1. Mn6Fe7 (space group R-3m): r2SCAN ΔHf 0.04 eV per atom
2. Sc2Hf2N3 (space group C2/m): r2SCAN ΔHf -1.77 eV per atom
3. Sr5Ca6 (space group Immm): r2SCAN ΔHf 0.09 eV per atom
4. YFeNi4 (space group P-6m2): r2SCAN ΔHf -0.23 eV per atom
5. V3GeN (space group Cmcm): r2SCAN ΔHf -0.80 eV per atom
6. Nb2Ge (space group Pnma): r2SCAN ΔHf -0.51 eV per atom
7. Hf6As2S (space group C2/m): r2SCAN ΔHf -0.93 eV per atom
8. AuNb2Te4 (space group P3m1): r2SCAN+rVV10 ΔHf -0.36 eV per atom
9. Ba2Bi2CuZnF14 (space group C2/c): r2SCAN+U ΔHf -2.96 eV per atom
10. Ti5InGa3 (space group P6_3/mcm): r2SCAN ΔHf -0.38 eV per atom
11. La6RuRh2Pd (space group R3): r2SCAN ΔHf -0.57 eV per atom
12. C19H18O (space group Cc): r2SCAN+rVV10 ΔHf -0.02 eV per atom
13. TaNi2Sb2 (space group Pnma): r2SCAN+rVV10 ΔHf -0.21 eV per atom
14. Rb2Ti3O7 (space group P21/m): r2SCAN ΔHf -3.02 eV per atom
15. La2PtZn5 (space group Cmcm): r2SCAN ΔHf -0.57 eV per atom
16. La3Zn4Ga2 (space group C2/m): r2SCAN ΔHf -0.52 eV per atom
17. Pr7Co6Al7 (space group P4/mbm): r2SCAN ΔHf -0.28 eV per atom
18. Ba2BiSbSe5 (space group Cmc2_1): r2SCAN+rVV10 ΔHf -1.25 eV per atom
19. Ti4Mo3Rh (space group Pmmm): r2SCAN ΔHf -0.28 eV per atom
20. YPt3Ga4 (space group P4/mmm): r2SCAN ΔHf -0.85 eV per atom
21. Li3MnRhO6 (space group C2): r2SCAN+U ΔHf -1.72 eV per atom
22. Ba3LaBi2O9 (space group P-3m1): r2SCAN ΔHf -2.35 eV per atom
23. Ba3Fe2MoO9 (space group P-3m1): r2SCAN+U ΔHf -2.51 eV per atom
24. Rb2CuI2Cl2 (space group Cmce): r2SCAN+U+rVV10 ΔHf -1.36 eV per atom
25. MnRu6Ga5 (space group Cmmm): r2SCAN ΔHf -0.34 eV per atom
26. Pd7Te4 (space group P2_12_12): r2SCAN ΔHf -0.29 eV per atom
27. Ba2MgUSe5 (space group Cmc21): r2SCAN+rVV10 ΔHf -1.93 eV per atom
28. TaCr2Pt8 (space group Immm): r2SCAN ΔHf -0.44 eV per atom
29. ScCmO3 (space group Pnma): r2SCAN ΔHf -3.71 eV per atom
30. Pd7SnTe2 (space group I4/mmm): r2SCAN ΔHf -0.35 eV per atom
31. TiNi4Ir (space group F-43m): r2SCAN ΔHf -0.31 eV per atom
32. Nb4ZnC2As (space group P-6m2): r2SCAN ΔHf -0.58 eV per atom